Neutral indium on the platinum site in In3 Pt2 Y2 in C2/m (28-site supercell, all Δμ = 0 relative to the elemental phases) was studied in PET-MAD-S 1.6 (machine-learned potential), where its formation energy equals 1.96 eV.
polonium (311) in Pm-3m (film 6.0 angstroms in thickness) was studied in r2SCAN+D3(BJ) (remark: doubtful: it includes the strain energy of another functional's geometry), where its surface energy equals 0.36 J/m2.
Within r2SCAN+rVV10, Nb substituting for S in SO3 in P21/c (1 in 8) is found to have a substitution energy of -3.19 eV.
Within rVV10, Hf2VS3Se3 in Cm is found to have a volume of 22.6 Å³/atom.
Substitutional aluminum on the titanium site in delta′-dititanium nitride in I41/amd (5% Al doping) was studied in HSE06, where its density of states within about 0.4 eV of the Fermi level equals 0.304 states/eV per atom.
Substitutional platinum on the hafnium site in dihafnium silicide in I4/mcm (substitution level 1/16) was studied in HSEsol, where its density of states within about 0.4 eV of the Fermi level equals 0.409 states/eV per atom.
sodalite-type Mg4P6N12S was studied in HSE06, where its theoretical widest gap near the Fermi level equals 6.293 eV and its theoretical gap between filled and empty levels equals 6.293 eV.
Within MACE-MPA-0 (machine-learned potential), O6 Sn2 Ti1 Zr1 in I4mm (remark: doubtful: it relaxed to a cell whose proportions differ from the given one's by over 8%) is found to have a volume of 15.2 Å³/atom.
Ni8 Pt1 (100) in I4/mmm (film 3.7 angstroms in thickness) was studied in PBEsol+SOC (remark: doubtful), where its net magnetic moment equals 0.68 μB/atom.
Substitutional molybdenum on the germanium site in inverse Heusler Fe2CoGe (25% Mo doping) was studied in r2SCAN (remark: doubtful), where its lattice constant a equals 5.722 Å, its mean distance from the doped site to its 8 nearest neighbours equals 2.479 Å and its change in volume per atom equals 1.845 %.
A neutral selenium monovacancy (site 1 of 2) in Ga2 S1 Se2 in Cc (30-site supercell, all Δμ = 0 relative to the elemental phases) was studied in HSE06, where its formation energy equals 2.85 eV.
Within r2SCAN, substitutional chromium on the molybdenum site (site 4 of 5) in ordered W0.375Mo0.625 in Pmm2 (20% Cr doping) is found to have a lattice constant a of 3.127 Å, a lattice constant b of 4.419 Å, a lattice constant c of 8.832 Å, a mean distance from the doped site to its 8 nearest neighbours of 2.683 Å and a change in volume per atom of -3.068 %.
Pd2 Sc1 Y1 in P4/mmm was studied in LDA, where its density of states within about 0.2 eV of the Fermi level equals 0.687 states/eV per atom and its mean Fermi velocity equals 5.474 10⁵ m/s.
RhAu2Zn3 in P4/mmm was studied in PBEsol, where its formation energy equals -0.30 eV/atom.
The (010) surface of ZnGaNO in Pmc21 (5.6 Å film) was studied in HSE12s, where its theoretical band gap equals 2.93 eV.
Ag2 Ba1 Y1 in P4/mmm was studied in r2SCAN, where its lattice constant a equals 3.800 Å, its lattice constant c equals 7.814 Å, its density equals 6.503 g/cm³, its mean distance to the nearest neighbour equals 3.195 Å and its shortest distance between two atoms equals 3.049 Å.
Within PBEsol, Ba4 Hf1 O12 Sn3 in R-3m is found to have a volume of 15.0 Å³/atom.
As1 Ca2 N1 Zn1 in P4/mmm was studied in PBEsol, where its density of states within about 0.4 eV of the Fermi level equals 0.108 states/eV per atom, its shear modulus (Hill average) equals 55.32 GPa, its Young's modulus (Hill average) equals 134.0 GPa, its elastic constant C11 equals 149.5 GPa, its elastic constant C12 equals 21.03 GPa and its elastic constant C13 equals 46.58 GPa.
ordered Cd0.8Hg0.2Te in Cm was studied in WC, where its hole mass (harmonic mean over directions) equals 0.085 m_e.
Within r2SCAN+SOC, Ag1 Au1 Mg1 Y1 in I4/mmm is found to have a density of states within about 0.4 eV of the Fermi level of 0.492 states/eV per atom and an energy of mixing from MgYAu2 and MgYAg2 in the P4/mmm structure of -13.58 meV/atom.
Within SevenNet-0 (machine-learned potential), ordered CdSe0.125Te0.875 in Pmm2 is found to have a bulk modulus of 35 GPa.
Within r2SCAN, a neutral tellurium monovacancy in K1 Sc1 Se1 Te1 in R3m (28-site supercell, all Δμ = 0 relative to the elemental phases) is found to have a formation energy of 3.75 eV.
Within M05, substitutional gallium on the indium site in In1 S1 Se1 in P21/c (substitution level 1/8) is found to have a theoretical widest gap near the Fermi level of 3.058 eV and a theoretical gap between filled and empty levels of 3.058 eV.
Substitutional sulfur on the boron site in B2 Nb3 in P4/mbm (substitution level 1/12) was studied in HSE06, where its substitution energy equals 0.15 eV.
A sheet of lead(II) oxide in P63mc (1-layer slab) was studied in rVV10, where its ionization energy equals 4.67 eV.
A neutral phosphorus monovacancy (5-fold site) in Ca2 Cu1 P3 Pt7 in I-4m2 (26-site supercell, all Δμ = 0 relative to the elemental phases) was studied in PBEsol (remark: doubtful: the cell's symmetry or starting geometry may have kept it from a lower structure), where its formation energy equals 3.26 eV.
Y2Ga2Se in R-3m was studied in PBEsol, where its volume equals 21.4 Å³/atom.
A neutral germanium monovacancy in Ag1 Ge1 O5 Ta1 in C2/c (32-site supercell, all Δμ = 0 relative to the elemental phases) was studied in r2SCAN, where its formation energy equals 8.32 eV.
Within PBEsol, the (10-10) surface of Ca2RhZn3 in P63/mmc (9.2 Å film) is found to have a surface energy of 0.83 J/m2.
A neutral mercury monovacancy in As2 Cs2 Hg1 K2 in R-3m (periodic cell with 28 atoms) was studied in vdW-DF-cx, where its theoretical widest gap near the Fermi level equals 0.529 eV and its theoretical gap between filled and empty levels equals 0.095 eV.
BaVNiAs2 in I-4m2 was studied in PBEsol, where its volume equals 20.3 Å³/atom.
Within r2SCAN, As1 Ba1 Bi2 in C2/m is found to have a volume of 35.3 Å³/atom.